DFT results

CCSD(T)//ωB97X-D3(BJ) gives gas-phase negative ion formation via e⁻ + BCl₂(OH₂) → BCl(OH₂)⁻ + Cl (remark: not checked against measurements) a thermochemical threshold at 0 K of 3.19 eV.

r2SCAN+rVV10//rev-vdW-DF2 predicts that O2 adsorbed on Si-terminated ZrSi2(021) (axes c < a < b) (remark: the same calculation in rev-vdW-DF2 missed its lab check; some starts fell apart, so it may be short-lived) has an E_ads (negative if bound) of -2.85 eV and an energy of formation from H₂O(g) and H₂(g) of 2.12 eV.

r2SCAN+rVV10 predicts that the etch step (*O)3Si(OH) + HCOOH(g) → (*O)2Si(OCHO)(OH) + *OH (HCOOH breaking the Si-O back bond) on (101)-oriented α-cristobalite SiO₂ with 4.9 single surface silanol groups per square nanometer (computational cell spanning 1.63 nm² in the surface plane) (remark: charges from the smooth valence density) has a Bader effective charge of the reacting Si atom at the reaction's saddle point of 3.22 e and a Bader effective charge of the reacting H atom at the reaction's saddle point of 0.70 e.

r2SCAN+rVV10//rev-vdW-DF2 gives TaNF adsorbed on N-terminated ε-TaN(10-11) (remark: the same calculation in rev-vdW-DF2 missed its lab check) a formation energy relative to Ta(s), HF(g), NH₃(g) and H₂(g) of -3.20 eV.

r2SCAN ΔSCF on r2SCAN+rVV10 geometries gives an S atom (in F3S; bonded to 3 F, and to Ni of the surface) of reacted SF6 (split into F3S (on Ni) and 3 × F (on Al)) on clean NiAl(110) slab (θ = 1.08 nm⁻²) (remark: not checked against measurements; other products may be lower) a XPS chemical shift of S 2p3/2 vs. S bonded to 6 F in SF₆(g) (adsorbate-free surface work function added) of -7.83 eV, an initial-state contribution to ΔCEBE(S 2p3/2) w.r.t. S bonded to 6 F in an isolated SF₆ molecule, with the work function φ of the adsorbate-free slab added of -3.12 eV and a core-hole screening part of ΔE_B(S 2p3/2) relative to S coordinated by 6 F in SF₆(g), with the adsorbate-free work function Φ added of -4.71 eV.

PBEsol on rescaled r2SCAN geometries gives a free-standing (110) slab, 0.7 nm thick, of Ta (Im-3m, cubic) (thickness: 3 atomic layers, adsorbate: O (ordered, top side only), coverage: 6.5 atoms/nm²) (remark: not checked against measurements) an E_ads per O atom (vs. ½ O₂, negative = exothermic, ZPE excluded) of -4.91 eV.

HSE06 hybrid DFT gives C on Si's site next to interstitial Co in diamond cubic Si (Fd-3m) (charge 0, spin 1/2, about C2v symmetry, nucleus: Si with 4 Si at 2.35 to 2.36 Å, 4.56 Å from the atom with the most spin, mean of 4 alike) (remark: the isotropic part lacks core polarization) a weakest principal silicon-29 hyperfine coupling of -9.87 MHz, a median-magnitude eigenvalue of A(²⁹Si) of -10.1 MHz and a ²⁹Si HF tensor principal value A_ii (largest in magnitude) of -13.7 MHz.

RPBE//rev-vdW-DF2 predicts that the reaction Ru(acac)2(CO)2(g) + 2 SiH4(g) → Ru(s) + 2 SiH3OC(CH3)(CHC(CH3)(O))(g) + 1/4 Hacac(g) + 3/4 CO2(g) (Hacac: acetylacetone (enol), acac: acetylacetonate) (remark: this method missed its lab check, putting depositions too far uphill) has a ΔE_rxn (electronic) of -1.00 eV, a Gibbs reaction energy at 200 °C, all gases at 1 bar each of -0.93 eV, a Gibbs reaction energy at 300 °C, all gases at 1 bar each of -0.95 eV and a Gibbs reaction energy at 400 °C, all gases at 1 bar each of -0.98 eV.

r2SCAN meta-GGA predicts that the Σ25 (430)[001] symmetric tilt grain boundary in fcc Ag (remark: this method missed its lab check) has a GBE of 0.422 J m-2 and an excess volume divided by interface area, δV of 0.19 Å.

ωB97M-V/C-PCM//B3LYP-D4 gives the aqueous oxidation of the Si-Si bond of Si(OH)-Si at a corner of a ten-atom cage cut from silicon and capped with H, as on a (111) face (a cluster model of silicon) by peracetic acid (3 further explicit waters, etchant at 1 mol/L, multistep oxidation) (remark: this method missed its lab check; the change with temperature is unreliable) a decadic logarithm of the Eyring–Polanyi rate per bond in s⁻¹ at 80 °C with etchant at 1 mol dm⁻³ of -3.1.

LAK + Landauer transport predicts that S substituting for Ru at the Σ7 (321)[-111] symmetric tilt grain boundary in CsCl-type RuAl (3.0 solute atoms per nm²) (remark: the same calculation in r2SCAN missed its lab check on pure metals' clean boundaries; may not be converged) has an additional specific resistance due to the solute of 0.64 fΩ m², an area-specific resistance of 1.82 fΩ m², an electron reflection coefficient R (mean) of 71.3 % and a Landauer conductance per unit area of 0.3910 ×10¹⁵ S/m².

rev-vdW-DF2 gives Si-substituted W(110) (one host atom replaced in the top layer) a h_Si above the clean-surface top atomic plane of 0.09 Å, a Si offset from the lattice site of 0.09 Å, a nearest-neighbor Si–W distance of 2.74 Å, a Bader charge of the silicon atom of -0.40 e and a maximum displacement of the host atoms of 0.04 Å.

RPBE//rev-vdW-DF2 predicts that *CHCHCHC → *CHCHCC + *H on Al₃Ti(110) (Al-terminated) (remark: not checked against measurements) has a reaction energy relative to isolated adsorbed species, without coadsorbate interactions of 0.82 eV.

r2SCAN+rVV10 gives a wurtzite Ga₀.₆₇Sc₀.₃₃N(0001) film sandwiched between N-terminated TaN(111) electrodes under short-circuit conditions (8-cation-layer monodomain film, minority cations ordered in zigzag chains, sharp interfaces, NaCl-type TaN electrodes strained to the film lattice, layer index increasing in the direction of the polarization) (remark: not checked against measurements; the electrode is strained by up to 6.5%; an electrode reconstructed) an average cation charge from Bader analysis in cation layer 1 of 1.72 e, an average cation charge from Bader analysis in cation layer 2 of 1.71 e, an average cation charge from Bader analysis in cation layer 3 of 1.70 e, an average cation charge from Bader analysis in cation layer 4 of 1.70 e, an average cation charge from Bader analysis in cation layer 5 of 1.70 e and an average cation charge from Bader analysis in cation layer 6 of 1.70 e.

r2SCAN meta-GGA predicts that an O atom (bonded to 1 In and 2 Ga at 1.83 to 2.26 Å) in amorphous In-Ga-Zn-O (In:Ga:Zn = 4:2:3) (quenched structure 3, no defects) (remark: such values missed their lab check; a learned potential made the glass) has a ¹⁷O quadrupolar coupling constant C_Q of 5.59 MHz and a η_Q of 0.51.

LAK on r2SCAN geometries gives a Ga atom (bonded to 4 O at 1.81 to 1.87 Å) in indium gallium oxide (amorphous, 1 In per 1 Ga) (quenched structure 4, no defects) (remark: such values missed their lab check; a learned potential made the glass) a ⁷¹Ga quadrupole coupling constant (C_Q) of -12.1 MHz.